Calculated properties

Na$_{2}$YAgBr$_{6}$ in R3, rhombohedral
functional: r²SCAN
remark: doubtful
hole mass (harmonic mean over directions): 3.597 m_e

CaTlInBrCl$_{3}$ in Cm, monoclinic
functional: GGA-PBEsol
hole mass (harmonic mean over directions): 1.599 m_e
highest zone-centre vibration of the computed cell: 240.5 cm⁻¹
energy of mixing from CaTlInBr4 and CaTlInCl4 in the Cm structure: 5.750 meV/atom

In$_{3}$PAs$_{2}$ in Imm2, orthorhombic
functional: r²SCAN
hole mass (harmonic mean over directions): 0.079 m_e

CaCdZn2Te4 in R3m
functional: r²SCAN
hole mass (harmonic mean over directions): 0.428 m_e

ordered ZnGe$_{0.5}$Si$_{0.5}$As$_{2}$ in I$\bar{4}$, tetragonal
functional: r²SCAN
hole mass (harmonic mean over directions): 0.163 m_e

LaNiBi in F$\bar{4}$3m, cubic
functional: GGA-PBEsol
hole mass (harmonic mean over directions): 0.178 m_e
shear modulus (Hill average): 42.40 GPa
Young's modulus (Hill average): 108.3 GPa
elastic constant C11: 181.0 GPa
elastic constant C12: 31.09 GPa

Ga2TaNbO8 in Cm
functional: GGA-PBEsol
remark: doubtful
hole mass (harmonic mean over directions): 2.608 m_e

NaYSeTe in R3m, rhombohedral
functional: mBEEF
hole mass (harmonic mean over directions): 0.477 m_e